DFT results

| compound | system | method | remark | isotropic ⁹¹Zr hyperfine coupling a [MHz] |
|---|---|---|---|---|
| m-zirconium oxide | defect pair of fluorine at an interstitial site and hydrogen at an interstitial site (F(i)–H(i)), charge -1, spin 1/2, about C1 symmetry, nucleus: Zr with 7 O at 2.08 to 2.27 Å, 3.24 Å from the atom with the most spin | HSE06 hybrid DFT | hardly checked against measurements for such a metal; this charge is never the stable one; much of the isotropic part may be the PAW potential's error; the isotropic part is numerically unsure by about 3 MHz; the orbital term is left out, and may be large; the isotropic part lacks core polarization | 25.9 |